First-principles data

Crystal & System & Method & Remark & Result \\
\hline
amorphous HfO$_{2}$ with 6.7 OH/nm² & reaction OctPO3H2 → C8H18O3P* + H* (by O-H scission; OctPO3H2 = octylphosphonic acid), A = 2.39 nm², P = 10 Pa & transition-state theory on rev-vdW-DF2//r2SCAN+rVV10 & this method missed its lab check on sticking probabilities; a lower path may exist; one patch of a glass that a learned potential made; the product can fall back, so it assumes a further step that takes 1 s; with estimated vibrations & log10 of the net rate per site in s⁻¹ at 150 °C, for this reaction in the absence of competing ones 4.1; log10 of the net rate per site in s⁻¹ at 250 °C, for this reaction in the absence of competing ones 3.4; log10 of the net rate per site in s⁻¹ at 350 °C, for this reaction in the absence of competing ones 1.1; log10 of the net rate per site in s⁻¹ at 450 °C, for this reaction in the absence of competing ones -1.7 \\
bare (111) face of copper & reaction Ta(NtBu)(NMe2)3 → C10H26N4Ta* + H* (by C-H scission; Ta(NtBu)(NMe2)3 = (tert-butylimido)tris(dimethylamido)tantalum), A = 1.48 nm², P = 10 Pa & transition-state theory on rev-vdW-DF2//r2SCAN+rVV10 & this method missed its lab check on sticking probabilities; assumes that the H is carried off & log10 of the net rate per site in s⁻¹ at 150 °C, for this reaction in the absence of competing ones 1.5; log10 of the net rate per site in s⁻¹ at 250 °C, for this reaction in the absence of competing ones 0.3; log10 of the net rate per site in s⁻¹ at 350 °C, for this reaction in the absence of competing ones -0.5; log10 of the net rate per site in s⁻¹ at 450 °C, for this reaction in the absence of competing ones -1.0 \\
SiO$_{2}$(101) (α-cristobalite, 4.9 Si-H/nm²) & reaction Ru(PhEt)(Et-chd) → RuC16H22(H)* (in which its Ru-C bond parts, with what it took from the surface in brackets; Ru(PhEt)(Et-chd) = (1-ethyl-1,4-cyclohexadiene)(ethylbenzene)ruthenium), A = 1.63 nm², P = 10 Pa & transition-state theory on rev-vdW-DF2//r2SCAN+rVV10 & this method missed its lab check on sticking probabilities; a lower path may exist; the product can fall back, so it assumes a further step that takes 1 s; with estimated vibrations & log10 of the net rate per site in s⁻¹ at 150 °C, for this reaction in the absence of competing ones -13.4; log10 of the net rate per site in s⁻¹ at 250 °C, for this reaction in the absence of competing ones -11.0; log10 of the net rate per site in s⁻¹ at 350 °C, for this reaction in the absence of competing ones -10.6; log10 of the net rate per site in s⁻¹ at 450 °C, for this reaction in the absence of competing ones -11.0 \\
bare (0001) face of ruthenium & reaction HfCl4 → HfCl3* + Cl* at a full inhibitor layer of butylsilane (bound by SiH3(nBu) → SiC4H10* + H2; 6.3 per nm²), less one molecule per cell,, A = 1.57 nm², P = 10 Pa & transition-state theory on r2SCAN+rVV10 & not checked against measurements; from a constrained structure, not a true saddle; the inhibitors move aside, over an unknown barrier; the product can fall back, so it assumes a further step that takes 1 s; the reference layer relaxed to a lower form; the top may be a constrained point on the way into the layer; with estimated vibrations & log10 of the net rate per site in s⁻¹ at 150 °C, for this reaction in the absence of competing ones -23.7; log10 of the net rate per site in s⁻¹ at 250 °C, for this reaction in the absence of competing ones -19.4; log10 of the net rate per site in s⁻¹ at 350 °C, for this reaction in the absence of competing ones -17.8 \\